1. Bi4MgO8 (space group P-1, triclinic), (10-1) slab, outermost layer Bi, subsurface O: r²SCAN isotropic part of the surface stress tensor (positive for tension) 0.3 N/m
2. Ti (space group P6/mmm), (10-11) surface, ending in Ti over Ti and Ti: r²SCAN outward relaxation of surface Ti atoms relative to the slab center 0.00 angstrom
3. AsO8Sc2V (space group I-4m2, tetragonal), (100) slab, outermost layer 2 O, subsurface Sc2VO4As, from the bulk band edges: HSE06 ionization potential (IP) 9.02 eV
4. Heusler AlPd2Zr (space group Fm-3m, cubic), (110) slab, outermost layer AlPd2Zr, subsurface AlPd2Zr: r²SCAN surface energy γ 1.50 J m-2